orthorhombic BiSc$_{5}$Se$_{4}$ [Immm]
functional: the bands' velocities (r²SCAN, with PBEsol's spin-orbit correction)
unscreened free-carrier plasma energy (r2SCAN meta-GGA, any SOC correction included): 4.26 eV

LiInS2 [P3m1]
functional: r²SCAN
formation energy from the elements: -1.1 eV per atom

tetragonal LiCa$_{2}$SbO [P4/mmm], (211) face
functional: r²SCAN+rVV10
surface energy per unit area: 1.0 J/m^2

monoclinic Ba$_{2}$Te$_{7}$O$_{16}$ [C2]
functional: HSE06
net magnetic moment μ: 0.0 μB/atom

PaCoPb [F-43m], temperature: 300
functional: r²SCAN
κ$_{L}$ along the highest-κ direction at room temperature (r2SCAN, BTE): 9.34 W/mK
κ$_{L}$ (avg., isotopically pure, 300 K, r2SCAN-BTE): 9.34 W/mK
four-phonon contribution to the total scattering rate of heat-carrying phonons at room temperature (BTE, r2SCAN): 4.0 %
phonon mean free path at which the normalized cumulative κ$_{L}$ reaches 0.5 (BTE with r2SCAN, T = 300 K): 21.2 nm
BTE-calculated LTC along the a axis at room temperature using r2SCAN: 9.34 W/mK
κ$_{L}$ along b at room temperature (r2SCAN, phonon BTE): 9.34 W/mK

tetragonal neodymium oxybromide (NdOBr) [P4/nmm]
functional: r²SCAN+rVV10
K$_{0}$: 51 GPa

NaLiAg6Ni2Pd2O12 [R3], temperature: 300
functional: r²SCAN+U
lattice thermal conductivity along the most conductive direction at room temperature (BTE, r2SCAN+U): 14.33 W/mK
κ$_{l}$,avg (300 K, isotopically pure, BTE, r²SCAN+U): 12.21 W/mK
relative weight of four-phonon processes in the scattering of heat-conducting phonons at room temperature (r2SCAN+U Boltzmann transport): 19.3 %
phonon mean free path at 50% cumulative lattice thermal conductivity at room temperature (BTE, r2SCAN+U): 49.8 nm
lattice thermal conductivity along the a axis at room temperature from the Boltzmann transport equation with r2SCAN+U: 10.64 W/mK
lattice thermal conductivity along the b axis at room temperature (BTE, r2SCAN+U): 10.64 W/mK

tetragonal V$_{3}$SbO$_{10}$ [P4/n]
functional: derived from perturbation theory for the dielectric response (r²SCAN)
greatest of the three principal refractive indices: 2.60
largest principal Born effective charge of V: 10.15 e

Cs3MoO4 [Pnma], double counting: following, kelvin: 600
functional: r²SCAN+DMFT at 600 K
magnetic-ion character at the poorer band edge in DMFT, set to 0 if gapless or if a wide band determines the gap: 62 %

Fe3CoSi4 [R3]
functional: r²SCAN
K$_{0}$: 224 GPa

cubic Ti$_{7}$TaN$_{8}$ [Fm$\bar{3}$m]
functional: r²SCAN
formation energy from the elements: -1.8 eV per atom

orthorhombic CsKSb [Pnma]
functional: r²SCAN+rVV10
crystallographic density D$_{x}$: 3.88 g/cm^3
ΔE vs. competing phases: 15 meV/atom
cohesive energy: 2.09 eV per atom

Ba3ScSbTeS3 [P-3]
functional: r²SCAN+rVV10
formation energy from the elements: -2.0 eV per atom

rhombohedral HfTaCP [R3m]
functional: r²SCAN
crystallographic density D$_{x}$: 11.82 g/cm^3
cohesive energy: 7.42 eV per atom
electronic density of states at the Fermi level N(E$_{F}$): 0.047 per eV per atom

Na4SrFe3(PO4)4 [Pm]
functional: r²SCAN+U
K$_{0}$: 85 GPa

BaBe3O4 [P-62c]
functional: r²SCAN
K$_{0}$: 144 GPa

cubic ScOs$_{3}$C [Pm$\bar{3}$m]
functional: r²SCAN, with independent particles
film k at 365 nm: 3.92
refractive index n of the film at 365 nm: 4.54

monoclinic Bi$_{4}$MoTeO$_{12}$ [P2$_{1}$]
functional: a switching path (energies and Berry phases in r²SCAN)
intrinsic ferroelectric switching field E$_{sw}$: 1.9 MV/cm

rhombohedral LiMgBr$_{3}$ [R$\bar{3}$]
functional: r²SCAN+rVV10
position of the strongest Raman peak above 50 cm⁻¹: 147 cm-1
Raman scattering efficiency of the strongest peak above 50 cm⁻¹: 64.5 10⁻⁹ per cm and steradian
total Raman dS/dΩ (non-LO modes with ω > 50 cm⁻¹): 85.9 10⁻⁹ per cm and steradian
area of the most intense Raman band as a percentage of the total spectral area: 75 %
highest Γ-point phonon frequency without LO–TO splitting: 308 cm-1

tetragonal Nb$_{2}$MoSe [P4/nmm], spin-orbit: if heavy
functional: anisotropic Eliashberg theory in r²SCAN
anisotropic Eliashberg T$_{c}$ (r2SCAN, with any spin-orbit correction): 9.5 K

orthorhombic MgZnO$_{2}$ [Pna2$_{1}$], bands: r2scan, direction: fastest, kelvin: 300, field: 300, length: 50
functional: Monte Carlo on r²SCAN's valleys
remark: still rising where the simulation ends
electron v$_{d}$,max: 2.56 10⁷ cm/s

tetragonal LiNiCrF$_{6}$ [P4$_{2}$nm]
functional: r²SCAN+U
net magnetic moment μ: 0.1 μB/atom

trigonal CaAg$_{2}$Te$_{2}$ [P$\bar{3}$m1]
functional: r²SCAN+rVV10
mean atomic volume: 27 Å³/atom

Mg7NiO8 [P4/mmm]
functional: r²SCAN+U
remark: without scattering by spins
lattice thermal conductivity along the a axis at room temperature from the Boltzmann transport equation with r2SCAN+U: 35.50 W/mK
lattice thermal conductivity along the b axis at room temperature (BTE, r2SCAN+U): 35.50 W/mK
κ$_{ph}$ ∥ c (300 K, BTE, r2SCAN with Hubbard U): 33.93 W/mK
lattice thermal conductivity along the most conductive direction at room temperature (BTE, r2SCAN+U): 35.50 W/mK
κ$_{l}$,avg (300 K, isotopically pure, BTE, r²SCAN+U): 36.85 W/mK